PBEsol gives C₄CaMg₃N₈ in R3̄m, rhombohedral an effective mass of electrons of 0.90 mₑ.

HSE06 predicts that O₅Ta₂ in C2/m, monoclinic (remark: doubtful: a label or description may not fit the structure that was computed) has a computed E_gap of 4.19 eV. Measurements on O5Ta2 (phase not stated) find a band gap of 4.0 eV (approximate).

HSE12s gives AlPtTi₆ in Pm3̄, cubic (remark: without LO-TO splitting) a highest-frequency Γ mode without LO–TO splitting of 354 1/cm.

HSEsol predicts that PdPtW in Cmcm, orthorhombic has a mean atomic volume of 14.5 A^3/atom.

CHGNet 0.3.0 (machine-learned potential) gives ordered Cd₀.₇₅Hg₀.₂₅SbAs in R3m, rhombohedral (+3% biaxial strain in the (0001) plane) (remark: doubtful: it relaxed to a cell whose proportions differ from the given one's by over 8%) a strain energy Es of 2.003 meV/atom and a half-trace of the in-plane stress tensor (compression negative) of 0.385 GPa.

PET-OMAD-S (machine-learned potential) predicts that AlBGa₂N₄ in P4̄2m, tetragonal has a mean atomic volume of 9.6 A^3/atom.

DSH predicts that MgZnSeTe in Cc has a computed E_gap of 3.26 eV.

GFN1-xTB (tight binding) predicts that AlAs₂Ga₅P₄ in P3m1, trigonal (remark: without LO-TO splitting) has a highest-frequency Γ mode without LO–TO splitting of 385 1/cm.

r2SCAN gives ordered In₀.₂₅Ga₀.₇₅P₀.₅Sb₀.₅ in R3m, rhombohedral (+4.5% shear strain between [11-20] and [1-100]) a nearest-neighbor distance averaged over all atoms of 2.484 Å, a minimum distance from Sb to its nearest neighbors of 2.581 Å and a d_max from Sb to its first coordination shell of 2.793 Å.

HSE06 predicts that InSc₂Zn in P4/mmm, tetragonal has a DOS within ~0.4 eV of EF of 0.480 states/eV per atom.

WC gives B19 PtV (+1.5% uniaxial strain along [001]) a computed E_gap of 0.00 eV.

r2SCAN+rVV10 predicts that Mo₂NbSe₂Te₄ in P3m1, trigonal (-4.5% biaxial strain in the (0001) plane) has a DOS within ~0.2 eV of EF of 0.431 states/eV per atom, a strain energy Es of 55.54 meV/atom and a half-trace of the in-plane stress tensor (compression negative) of -8.550 GPa.